compound, space group, case, functional, remark, result
o-HfO2, "Pca2_1, No. 29", Sc–Sc defect pair (Sc_Hf–Sc_Hf), HSE, shallow levels aren't counted, minimum stable charge -2 e
Mg1 Se2 Zn1, "P-4m2, No. 115", Mg on the Zn site (Mg_Zn), DD-RSH-CAM, -, (2+/0) thermodynamic transition level above the valence band edge 0.16 eV; (2+/0) thermodynamic transition level below the conduction band edge 3.56 eV